melt-quenched amorphous InGaZnO₄ (quench rate 3 K/ps), Ga atom (neighbours O at 1.82, 1.87 and 1.88 Å; H at 1.53 Å; nearest metal Ga at 3.02 Å; 1.53 Å from the defect) at an O vacancy holding one H (charge -1; as H on metal; the missing O was bonded to 1 In and 2 Ga; nearest metals Ga at 1.6 Å, In at 1.6 Å, Ga at 2.2 Å, In at 3.1 Å and Ga at 3.6 Å)
functional: LAK ΔSCF on r2SCAN geometries
remark: not checked against measurements; a learned potential made the glass; metals trap two of the electrons, and in HSE06 such forms are almost never as stable as charge +1; without the cell's charged background, about 0.2 eV higher per unit of positive charge
ΔE_B(Ga 2p) with respect to the pristine-film Ga average: -0.64 eV